{"formula": "tetragonal AgAlTe4Zn2", "sg": "I-42m, #121", "xc": "r2SCAN meta-GGA", "volume [Å³ per atom]": 29.6}
{"formula": "In3TaS2", "sg": "P-6m2", "xc": "r2SCAN+rVV10", "volume [Å³ per atom]": 22.2}